DFT (r2SCAN) predicts that cubic Rh4CoFe3 [Im-3m] has a magnetization M of 2.04 μ_B/atom.
DFT (r2SCAN) gives low-pressure Mg3BN3 a r2SCAN electronic dielectric constant of 3.84.
DFT (r2SCAN) gives the (301) facet of tetragonal WTa2B2 [P4/mbm] a work function Φ of 4.33 eV.
DFT (r2SCAN) gives a neutral vacancy on the dysprosium sublattice in orthorhombic RuDySi2 [Pbcm] (remark: 4f moments left out) a M_tot(with vacancy) − M_tot(pristine) of 0.00 μ_B.